Computed values

BaMg3TiN4 (Cm)
functional: r²SCAN
rate of change of the band gap with pressure: 8.5 meV/GPa
calculated band-gap deformation potential dE_g/d ln V: -0.96 eV
calculated aV (lowest direct gap): -0.81 eV
inverse volume compressibility: 112 GPa

ZnHgTe2 (Pna21, No. 33)
functional: r2SCAN+rVV10
conduction-band effective mass along c: 0.058 m_0
me* along b: 0.064 m_0
conduction-band effective mass along a: 0.067 m_0

Sr6NiAu2 (R-3)
functional: r²SCAN
ρλ figure of merit along the worst transport axis: 40.7 ×10⁻¹⁶ Ω m²
transport spin polarization Pt: 2 %

MoCuBa2O6 (C2, No. 5)
functional: r2SCAN+U
mean Ba Bader volume: 22.3 Å^3
mean Cu Bader volume: 9.0 Å^3
mean Mo Bader volume: 8.2 Å^3
mean O Bader volume: 12.8 Å^3